Simulation summary

FeIr3 in Pm-3m, No. 221, copper replacing iron, sublattice concentration 1/8 / DFT-PBEsol (remark: doubtful) / density of states N(E) averaged over approximately EF ± 0.4 eV 1.148 states/eV per atom / spin polarization ratio near the Fermi energy 9.94 % / M_tot per cell 6.119 μ_B / maximum site-projected spin moment 2.428 μ_B
CsCl-type rhodium aluminide, cobalt replacing rhodium, sublattice concentration 1/16 / AM05 / density of states N(E) averaged over approximately EF ± 0.4 eV 0.344 states/eV per atom
Sc3ZnGa2 in P4/mmm, No. 123 / rVV10 / density of states N(E) averaged over approximately EF ± 0.4 eV 0.610 states/eV per atom
Fe9CoPt2 in P4/mmm, Zn substituting for Fe (site 1 of 4), 1 in 18 / DFT-PBEsol / density of states N(E) averaged over approximately EF ± 0.4 eV 0.803 states/eV per atom / spin polarization ratio near the Fermi energy -35.43 % / M_tot per cell 49.49 μ_B / maximum site-projected spin moment 2.789 μ_B
CaMgSc2Zn4 in R-3m, neutral Sc-on-Zn antisite (next to 3 Ca, 1 Mg, 4 Sc and 6 Zn), 32-atom cell / DFT-r2SCAN / density of states N(E) averaged over approximately EF ± 0.4 eV 0.582 states/eV per atom
Ta3Nb4C7 in R-3m, Ti substituting for Ta (site 2 of 2), 11.1% Ti / DFT-r2SCAN / density of states N(E) averaged over approximately EF ± 0.4 eV 0.326 states/eV per atom
niobium subcarbide in P-3m1, No. 164 / HISS / density of states N(E) averaged over approximately EF ± 0.4 eV 0.223 states/eV per atom
Ir3Si in I4/mcm, No. 140 / r²SCAN+D3(BJ) / density of states N(E) averaged over approximately EF ± 0.4 eV 0.526 states/eV per atom
Sc4ZnC2Bi in P-6m2 / DFT-HSE06 / density of states N(E) averaged over approximately EF ± 0.4 eV 0.399 states/eV per atom
HfWSi in Pnma, No. 62, antimony replacing silicon, sublattice concentration 1/8 / DFT-r2SCAN / density of states N(E) averaged over approximately EF ± 0.4 eV 0.415 states/eV per atom
MgTi2Pd4Zn in R-3m, No. 166, neutral zinc vacancy, 32-site supercell / DFT-HSE06 / density of states N(E) averaged over approximately EF ± 0.4 eV 0.629 states/eV per atom
Nb4InGaB2 in P-6m2, No. 187, germanium replacing indium, sublattice concentration 1/4 / r²SCAN+rVV10 / density of states N(E) averaged over approximately EF ± 0.4 eV 0.310 states/eV per atom
MgY2Pd3Al4 in P-4m2, No. 115 / DFT-r2SCAN / density of states N(E) averaged over approximately EF ± 0.4 eV 0.556 states/eV per atom
Ag2Cu3 in P4/nmm, Cd substituting for Ag (13-fold site), 1 in 16 / BEEF-vdW / density of states N(E) averaged over approximately EF ± 0.4 eV 0.301 states/eV per atom
Al2MoW4 in R-3m, No. 166 / DFT-PBEsol / density of states N(E) averaged over approximately EF ± 0.4 eV 0.731 states/eV per atom / energy of mixing ΔE_mix (reference states: Al2W5 and Al2Mo5, both in space group R-3m) -25.60 meV/atom
ZrFeCoIn in F-43m, No. 216, tantalum replacing zirconium, 25% Ta substitution / DFT (LDA) / density of states N(E) averaged over approximately EF ± 0.4 eV 0.712 states/eV per atom
Sc5Fe2Cu in Fmmm, No. 69, neutral iron vacancy, 32-site supercell / DFT-r2SCAN / density of states N(E) averaged over approximately EF ± 0.4 eV 1.011 states/eV per atom
Ca3InNSb2 in Immm, No. 71, silicon replacing antimony, sublattice concentration 1/10 / HISS / density of states N(E) averaged over approximately EF ± 0.4 eV 0.213 states/eV per atom
Au2In2SnBi in R3m, No. 160 / DFT-HSE06 / density of states N(E) averaged over approximately EF ± 0.4 eV 0.331 states/eV per atom
Ba2AgAuSb2 in P-6m2, No. 187, neutral gold vacancy, 24-site supercell / HSE12s / density of states N(E) averaged over approximately EF ± 0.4 eV 0.177 states/eV per atom
YAu2Zn5 in C2/m / N12 / density of states N(E) averaged over approximately EF ± 0.4 eV 0.353 states/eV per atom
W3VS6Se2 in Imm2, No. 44, neutral sulfur antisite on the selenium site, 24-site supercell / DFT-r2SCAN / density of states N(E) averaged over approximately EF ± 0.4 eV 0.284 states/eV per atom
LaAu7Zn5 in C2, No. 5, platinum replacing gold (next to 9 Au, 1 La and 4 Zn), sublattice concentration 1/14 / r²SCAN+rVV10 / density of states N(E) averaged over approximately EF ± 0.4 eV 0.327 states/eV per atom
Hf4Nb2TiC7 in Imm2, No. 44, vanadium replacing niobium (site 1 of 2), sublattice concentration 1/4 / MS-PBEl / density of states N(E) averaged over approximately EF ± 0.4 eV 0.257 states/eV per atom
Zr2CuTe4 in I4_1/amd, No. 141, nickel replacing copper, sublattice concentration 1/4 / HSEsol / density of states N(E) averaged over approximately EF ± 0.4 eV 0.384 states/eV per atom
Hf5Sn4 in P6_3/mcm, No. 193, neutral tin antisite on the hafnium site (14-fold site), 36-site supercell / DFT-r2SCAN / density of states N(E) averaged over approximately EF ± 0.4 eV 0.475 states/eV per atom
Co2Pt2Cu3 in R3m, No. 160 / DFT-r2SCAN / density of states N(E) averaged over approximately EF ± 0.4 eV 0.643 states/eV per atom / spin polarization ratio near the Fermi energy -49.30 % / maximum site-projected spin moment 2.085 μ_B
Ta2NbAl9 in I4/mmm, neutral Nb vacancy, 48-atom cell / DFT-HSE06 / density of states N(E) averaged over approximately EF ± 0.4 eV 0.149 states/eV per atom
Ti3Ru8Al5 in I4mm, No. 107, neutral ruthenium vacancy (site 4 of 4), 32-site supercell / DFT-r2SCAN / density of states N(E) averaged over approximately EF ± 0.4 eV 0.575 states/eV per atom
ScAuZn in P-62m, No. 189 / r²SCAN+D3(BJ)+SOC / density of states N(E) averaged over approximately EF ± 0.4 eV 0.585 states/eV per atom
ScPt6Al in P4/mmm, No. 123, silver replacing platinum (next to 4 Al and 8 Pt), sublattice concentration 1/24 / DFT-r2SCAN / density of states N(E) averaged over approximately EF ± 0.4 eV 0.512 states/eV per atom
Fe3Pt in Pm-3n, Ni substituting for Pt, 1 in 8 / DFT-r2SCAN / density of states N(E) averaged over approximately EF ± 0.4 eV 0.526 states/eV per atom / spin polarization ratio near the Fermi energy -51.68 % / M_tot per cell 72.86 μ_B / maximum site-projected spin moment 2.950 μ_B